(0001)-oriented α-Al2O3 with its surface hydroxylated to 15.3 bridging OH per nm², surface O atom (bonded to 2 Al, and to W of the adsorbate; level with the adsorbate-free surface's top heavy atom) beside the adsorbed product of the step O-H* + O-WCl4* → (O)2WCl3* + HCl (earlier: WCl5 binds at O-H and loses Cl as HCl), adsorbed at an areal density of 0.73/nm²; HSE06 ΔSCF on r2SCAN+rVV10 geometries (remark: its lab check passed, but had no case like this; the product may have lower forms); binding energy Eb of the oxygen 1s level with respect to the vacuum level of the surface without adsorbates (calibrated to one measured line): 534.24 eV; oxygen 1s core-electron binding energy shift (ΔCEBE) from the same level in the substrate: 0.09 eV
Ru(0001) with a quarter monolayer of atomic oxygen adsorbed at hcp hollows in a (2×2) arrangement, O atom (bonded to C, and to Ru of the surface; one of 3 alike) of intact adsorbed Co(CO)3(NO), adsorbed at an areal density of 0.99/nm²; r2SCAN ΔSCF on r2SCAN+rVV10 geometries (remark: its lab check passed, but had no case like this); BE(O 1s) relative to the Fermi edge with single-line experimental calibration: 530.97 eV
Ge(100)-(2×1), with one OH and one H on each dimer, and every OH on the same side of the row, surface O atom (bonded to 2 H; donating an H bond to Cl, donating an H bond to O; 0.4 Å below the adsorbate-free surface's top heavy atom) beside reacted HCl (split into Cl (on Ge) and H2O (with OH from the slab, with no bond to the surface)), coverage 0.78 per nm²; PBEsol ΔSCF on r2SCAN+rVV10 geometries (remark: other products may be lower); binding energy Eb of the oxygen 1s level with respect to the vacuum level of the surface without adsorbates (calibrated to one measured line): 536.70 eV
amorphous HfO2 bearing 6.7 OH groups per square nanometer, O atom (bonded to S, and to Hf of the surface) of intact adsorbed SOCl2, adsorbed at an areal density of 0.84/nm²; HSE06 ΔSCF on r2SCAN+rVV10 geometries (remark: its lab check passed, but had no case like this; one small patch, and a learned potential made the glass; at best metastable, as a reacted form is lower); binding energy Eb of the oxygen 1s level with respect to the vacuum level of the surface without adsorbates (calibrated to one measured line): 537.56 eV; oxygen 1s core-electron binding energy shift (ΔCEBE) from the same level in the substrate: 3.21 eV
monoclinic HfO2(010) between TiN(001) electrodes with 3.7 more O per nm², O atom (bonded to 3 Hf at 2.01 to 2.15 Å; 2.7 Å from the defect's centre; 4.3 Å into the monoclinic HfO2(010) from the electrode's outer plane) at N on O's site (2.1 Å into the monoclinic HfO2(010) from the electrode's outer plane) in a stack; r2SCAN ΔSCF (remark: atoms' shifts narrowly missed their lab check; one small model of the interface; the oxide's binding energies are probably too high); O 1s XPS peak position in binding energy (EF = 0, calibrated to one measured peak): 530.45 eV
hydroxylated wurtzite ZnO(0001), with 5.6 bridging OH per nm², surface O atom (bonded to H and Zn, and to Zn of the adsorbate; donating an H bond to O; 0.6 Å above the adsorbate-free surface's top heavy atom) beside the adsorbed product of the step O-ZnEt* + H2O2 → O-Zn(OEt)* + H2O (earlier: ZnEt2 binds at O-H and loses Et as C2H6), coverage 0.92 per nm²; HSE06 ΔSCF on r2SCAN+rVV10 geometries (remark: its lab check passed, but had no case like this; the slab has an unscreened polarization field; the slab's own field lowers the top's lines by roughly 0.2 eV against the substrate's; the product may have lower forms); binding energy Eb of the oxygen 1s level with respect to the vacuum level of the surface without adsorbates (calibrated to one measured line): 534.27 eV; oxygen 1s core-electron binding energy shift (ΔCEBE) from the same level in the substrate: 1.16 eV
hydroxyl-covered anatase TiO2(001) with a terminal OH density of 4.7 × 10¹⁴ cm⁻², surface O atom (bonded to H and 2 Ti; 0.9 Å below the adsorbate-free surface's top heavy atom) beside reacted MeSO3H (split into CH3O3S (on Ti) and H (on O)), adsorbed at an areal density of 0.78/nm²; r2SCAN ΔSCF on r2SCAN+rVV10 geometries (remark: its lab check passed, but had no case like this; the real surface's full reconstruction is left out; other products may be lower); binding energy Eb of the oxygen 1s level with respect to the vacuum level of the surface without adsorbates (calibrated to one measured line): 537.00 eV; oxygen 1s core-electron binding energy shift (ΔCEBE) from the same level in the substrate: 1.35 eV; ΔBE_initial(O 1s) vs. substrate peak: 0.08 eV; final-state relaxation term in BE(O 1s) − BE(substrate O 1s): 1.27 eV
Ir(111), with a quarter layer of O in fcc hollows (2×2), surface O atom (bonded to H, and to Si of the adsorbate; 2.0 Å above the adsorbate-free surface's top heavy atom) beside reacted SiH3(NEt2) (split into C4H11NSi (on Ir and O), OH (with O from the slab, with no bond to the surface) and H (on Ir)), coverage 0.98 per nm²; r2SCAN ΔSCF on r2SCAN+rVV10 geometries (remark: its lab check passed, but had no case like this; other products may be lower); BE(O 1s) relative to the Fermi edge with single-line experimental calibration: 531.31 eV